Computed values

V_{O}-Na_{Zn} in zinc oxide (ZnO) (lowest-energy configuration for each charge state) was studied in DD-r²SCAN (remark: not checked against measurements), where its ε(+1/-1) − E_v equals 2.60 eV, its pressure coefficient of the (+1/-1) charge transition level with respect to the valence band edge equals -52 meV/GPa and its pressure coefficient of E_C − ε(+1/-1) equals 68 meV/GPa.

Within ωB97M-V//ωB97X-D3(BJ), the product complex of the gas-phase ligand exchange MoCl5 + AlH(CH3)2 → MoHCl4 + Al(CH3)2Cl (doublet) (remark: not checked against measurements) is found to have an enthalpy relative to the separated reactants at 298 K of -207.8 kJ/mol.

one Si atom filling a single Al vacancy in the top atomic layer of the Al-terminated (110) facet of Al3Ta was studied in rev-vdW-DF2 (remark: this method missed its lab check on pure metals), where its substitution energy E_sub (Si on the Al site, elemental solid reference states) equals 0.05 eV and its segregation energy ΔE_seg referenced to a like site 5.3 Å beneath the surface (negative values favour this site) equals -0.18 eV.

cyclo[CCH(O)CH2CHCHCH](ads) + O(ads) → cyclo[CCH(O)CHCHCHCH](ads) + OH(ads) on Ru(10-11) was studied in RPBE//rev-vdW-DF2 (remark: not checked against measurements), where its Δ_rE for separately adsorbed species equals 0.23 eV.

A Si_{i} center in Nb [No. 229] was studied in optB86b-vdW on r²SCAN geometries (remark: not checked against measurements), where its E_sol(Si) vs. bulk Si equals 1.71 eV.

Within r²SCAN+rVV10 on rescaled rev-vdW-DF2 geometries, a layer of atomic O on the Al/Ir-terminated IrAl(110) surface (5.9 O atoms per nm²) (remark: the same calculation in rev-vdW-DF2 missed its lab check on pure metals) is found to have a mean adsorption energy per O atom (O taken from gaseous H2O minus H2, negative if exothermic) of -0.65 eV.

Within DFT-r2SCAN, Ca/Ti co-doped rocksalt AlN with 8.33% Ca and 8.33% Ti on the cation sites (0 GPa, Al40Ca4Ti4N48 quasirandom supercell, single configuration) (remark: the same calculation in r2SCAN+rVV10 missed its lab check) is found to have an energy above the wurtzite phase of 298.1 meV per formula unit.

Within ωB97M-V//ωB97X-D3(BJ), gaseous RhO(acac) (acac: acetylacetonate) (remark: the singlet is spin-contaminated, so the true gap may be twice this) is found to have a singlet energy relative to the triplet of 28.7 kJ/mol.

Within scalar-relativistic r²SCAN, the S + Pb system (two neutral atoms in free space) (lowest state found, head-on (180° c.m. scattering), c.m. energies) (remark: not checked against measurements; lacks spin-orbit coupling, which matters here) is found to have a minimum interatomic separation R_min in a collision at 1 eV of 1.771 angstrom, a minimum interatomic separation R_min in a collision at 3 eV of 1.714 angstrom, a minimum interatomic separation R_min in a collision at 10 eV of 1.581 angstrom, a minimum interatomic separation R_min in a collision at 30 eV of 1.380 angstrom and a minimum interatomic separation R_min in a collision at 100 eV of 1.102 angstrom.

Within HSE06 + Boltzmann transport with a constant mean free path, lead tantalum selenide (PbTaSe2) [No. 187] (r2SCAN-relaxed structure) (remark: not checked against measurements; the lattice has imaginary phonons at 295 K in one or more functionals) is found to have a three-axis average of the transverse orbital MR at a field-mean free path product of 100 T nm of 0.48 %, a three-axis average of the transverse orbital MR at a field-mean free path product of 1000 T nm of 20 %, an orbital magnetoresistance with field parallel to current (average of three axes, B times mean free path = 100 T nm) of 0.10 % and an orbital magnetoresistance with field parallel to current (average of three axes, B times mean free path = 1000 T nm) of 1.4 %.

the gas-phase reaction Al(CH3)2F → Al(CH2)F + CH4 was studied in transition-state theory on ωB97M-V//PBE0-D3(BJ) with Lindemann falloff (remark: this method missed its lab check on main-group rates), where its log₁₀ of the unimolecular rate constant k_uni (s⁻¹) at 300 °C in 100 Pa of N2 equals -18.7.

A B_{Ta} center in anosovite-type Ta3N5 (8f position, CN = 6 (N), average neighbour distance 2.09 Å) was studied in DFT-HSE06 (remark: this charge state isn't settled), where its closest boron–nitrogen distance, charge state +4 equals 1.45 angstrom, its off-center displacement of B (charge state +4) equals 1.07 angstrom, its closest boron–nitrogen distance, charge state -2 equals 1.47 angstrom and its off-center displacement of B (charge state -2) equals 1.04 angstrom.

Within TASK on r²SCAN geometries, InP (F-43m) with Si on 3.7% of the In sites (7.3×10²⁰ cm⁻³) (periodic array of neutral dopants, at the undoped r2SCAN+rVV10 lattice, no spin-orbit coupling) (remark: not checked against measurements) is found to have a rigid-band Fermi level above the CBM of the pristine host at the same electron density of 0.762 eV and a N(E_F) of the undoped host with rigid bands filled to the same electron concentration of 4.3e+21 per eV per cm³.

Within r²SCAN+rVV10, AlN (wurtzite), Zn content 8.33% and Zr content 8.33% of cation sites ((0001) thin film under -2% biaxial strain, one quasirandom Al40Zn4Zr4N48 supercell) is found to have an ECN of Al of 4.0, an average bond length of Al of 1.877 angstrom, an ECN of Zn of 4.0, an average bond length of Zn of 2.014 angstrom, an ECN of Zr of 4.0 and an average bond length of Zr of 2.039 angstrom.

Ni substituting for one Si atom at a depth of 2.6 Å in Si-terminated RhSi(011) (MnP structure) (axes chosen so that b < a < c) was studied in BEEF-vdW on rescaled rev-vdW-DF2 geometries (remark: the same calculation in rev-vdW-DF2 missed its lab check on pure metals), where its energy change on replacing one Si with Ni (solid Si and ferromagnetic solid Ni reservoirs) equals 2.47 eV and its segregation energy ΔE_seg referenced to a like site 4.2 Å beneath the surface (negative values favour this site) equals -0.04 eV.

Within DFT-r2SCAN, a Cr_{Si} center in alpha-quartz SiO2 [No. 154] (μ_tot(q = 0) = 2 μB, μ_tot(q = -1) = 3 μB) (remark: such barriers missed their lab check, and real ones can be far lower) is found to have a Marcus activation energy for electron capture by the defect in charge state 0 of 0.14 eV and a Marcus hole-capture barrier, q = -1 of 1.20 eV.

gaseous TeCl2⁺ (doublet, cation of: tellurium dichloride) was studied in ωB97X-D3(BJ), where its Te–Cl distance (center to ligand) equals 2.230 angstrom and its Cl–Te–Cl angle equals 100 degrees.

Within r²SCAN + Boltzmann transport with a constant relaxation time, B2 IrSc (r2SCAN-relaxed structure) (remark: this method missed its lab check on Hall coefficients for a constant mean free path) is found to have a normal Hall coefficient at 295 K (low field, negative for n-type conduction) of 7.53 ×10⁻¹⁰ m³/C.

A Zn atom (bonded to 4 O; 3.67 Å from the defect) at an O vacancy (charge 0; the missing O was bonded to 1 In and 3 Zn; nearest metals In at 1.5 Å, Zn at 1.7 Å, Zn at 2.4 Å, Zn at 2.4 Å and In at 3.4 Å) in a-InZnO (In:Zn = 1:1) was studied in HSE06 on r²SCAN geometries (remark: such values missed their lab check; a learned potential made the glass), where its ⁶⁷Zn quadrupolar coupling constant C_Q equals -15.5 MHz.

nickel at the coincidence-lattice interface of copper (111) with the tantalum-terminated (0001) face of WC-type TaN (solute coverage 1 atom per 0.66 nm², 4:3 coincidence cell, 30° rotation, TaN strained -0.6% and -0.6%) was studied in RPBE (remark: the same calculation in r2SCAN missed its lab check; an idealized interface, with no sites tried inside the TaN; the conductor would break within itself first), where its ΔW_sep per solute atom (Rice-Wang), solute on the TaN fracture surface, negative for embrittlement equals -0.24 eV.

Within binary-encounter-Bethe (BEB) theory on Hartree-Fock orbitals with an ωB97M-V threshold, gaseous BFI (name: fluoroiodoboron) (remark: not checked against measurements) is found to have a peak electron-impact TICS of 7.62 Å² and an electron energy at the ionization cross section maximum of 64 eV.

Within DFT-PBEsol, a Co_{Al} center in Ni2Al3 intermetallic [No. 164] (Al 1a site) is found to have an on-site magnetic moment of the Co point defect, component along the net moment of the supercell of 1.63 Bohr magnetons.

N occupying the oxygen site in underdense a-InGaZnO4 (ρ = 4.75 g cm⁻³) (per-site values, averaged) was studied in HISS (remark: a learned potential made the glass; not checked against measurements, and a related check on crystals missed), where its ΔE for filling V_O with ½N2 (q = 0 → -1, E_F = E_CBM, negative if favorable) equals -0.01 eV.

(tert-butyl)(dimethylamino)dimethylsilane adsorbed on a-Al2O3 (7.2 OH/nm²) (slab cell with a surface area of 1.11 nm²) was studied in r²SCAN+rVV10 (remark: not checked against measurements; one patch of a glass that a learned potential made; the slab has a lower form), where its adsorption energy of the intact molecule, negative when bound equals -1.08 eV.